DFT results

GW (G0W0@PBE) run on magnesium oxide, uniaxial strain ∥ [111]: -0.8% finished: calculated direct band gap = 7.662 eV [experiment: unstrained MgO (rock-salt, Fm-3m): band gap 7.8 eV (approximate)]
DFT (PBE) run on ordered HfS1.5Se0.5 (P3m1), (0001) in-plane biaxial strain of +1.5% finished: calculated direct band gap = 1.398 eV
DFT (PBEsol) run on Ga4P3As (Amm2), +0.75% uniaxial strain along [100] finished: calculated direct band gap = 1.230 eV
LAK run on ordered MgSe0.4Te0.6 (I-4m2) finished: calculated direct band gap = 2.858 eV
B3PW91 run on CuBiCl4 (copper bismuth chloride) (C2/m) finished: calculated direct band gap = 1.935 eV
HSE06 hybrid DFT run on GeSb2S4 (R3m), at p = 1.5 GPa (remark: doubtful: the step to a band edge, which was taken from another method's bands, may not hold here) finished: calculated direct band gap = 0.192 eV
DFT (PBEsol) run on InGaO3 (R-3), -1.2% biaxial strain in the (0001) plane finished: calculated direct band gap = 1.902 eV [experiment: unstrained InGaO3 (β-Ga2O3 type, C2/m): band gap 3.3 eV (approximate)]
HSE06 hybrid DFT run on Pb3SnTi2O9 (lead tin titanium oxide) (P4mm) finished: calculated direct band gap = 3.369 eV
revPBE run on 3R-WS2 (R3m) finished: calculated direct band gap = 1.915 eV [experiment: smallest direct gap 2.06 eV (3R, 77 K, A exciton transition energy, exciton binding not added)]
PBE0 run on titanium dioxide (P3_221), (0001) in-plane biaxial strain of +1.6% finished: calculated direct band gap = 5.667 eV [experiment: unstrained TiO2 (anatase, I41/amd): smallest direct gap 3.5 eV]
HSE06@PBE run on K4P3I3 (Cm) finished: calculated direct band gap = 2.701 eV
DFT-LDA run on Sc2GaN3 (scandium gallium nitride) (P-6m2) finished: calculated direct band gap = 0.828 eV
HSE06@PBE run on ordered Ge1.5Si1.5N4 (P-6), uniaxial strain ∥ [0001]: -1% finished: calculated direct band gap = 4.393 eV
GW (G0W0@PBEsol) run on zinc-blende cadmium selenide (F-43m) finished: calculated direct band gap = 1.209 eV [experiment: band gap 1.7 eV (sphalerite, 300 K, direct)]
HSE06@PBE run on BiSbSeTe2 (R3m), +1.2% uniaxial strain along [0001] (remark: doubtful: the gap is so narrow that the bands may be crossed or inverted) finished: calculated direct band gap = 0.094 eV
HSE06@PBE run on ordered Ga0.6Al0.4P (Cm), -3% uniaxial deformation along [100], cell otherwise fixed finished: calculated direct band gap = 2.797 eV
PBE0 run on NaGaBr4 (Cmcm) finished: calculated direct band gap = 5.461 eV
GW (G0W0@PBEsol) run on SiGe (P3m1), at 2 GPa finished: calculated direct band gap = 1.529 eV
DFT (PBE) run on CuAu-I Al0.5Ga0.5As, +3% equibiaxial strain in (110), other strain components zero finished: calculated direct band gap = 0.371 eV
DFT (PBEsol) run on AlBNP (P3m1), (0001) in-plane biaxial strain of -3% finished: calculated direct band gap = 1.214 eV
HSE06@PBE run on zinc pyroarsenate (C2/m) finished: calculated direct band gap = 4.444 eV
GLLB-SC run on ordered GaP0.5As0.5 (P3m1) finished: calculated direct band gap = 1.745 eV [experiment: GaP0.5As0.5 (alloy, F-43m): smallest direct gap 2.04 eV (polycrystal, 1e+17 carriers per cm³, 300 K, electroreflectance)]
HSE06 hybrid DFT run on InB2N3, sheet finished: calculated direct band gap = 4.397 eV
HSE06@PBE run on HfSnGe2O8 (I-4), uniaxial strain ∥ [001]: -0.8% finished: calculated direct band gap = 4.251 eV